Calculated properties

With DFT-PBEsol, we obtain for the (110) surface of L10 CoNi in P4/mmm (8.6 Å film) a net moment of 1.22 μB per atom. With WC, we obtain for VNiSi in No. 216 a net moment of 0.32 μB per atom. With DFT-r2SCAN, we obtain for Mo2Co2Ni in No. 139 a net moment of 0.68 μB per atom. With PBE+D3(BJ), we obtain for a free-standing 2D crystal of RuFeCTe in No. 31 (1L) a net moment of 0.39 μB per atom. Calculations on a slab cut parallel to the (100) plane of MoO2 (~9 Å thick) with DFT (LDA) (remark: doubtful) yield a net moment of 0.01 μB per atom. With AM05, we obtain for the (11-20) surface of RhCo in R-3m (7.9 Å film) a net moment of 1.19 μB per atom. Calculations on TiVO4(100) in No. 119 (5.7 Å thick layer) with DFT-PBEsol yield a net moment of 0.14 μB per atom. With DFT-PBEsol, we obtain for the (010) surface of HfVO4 in Cmmm (9.9 Å film) a net moment of 0.17 μB per atom.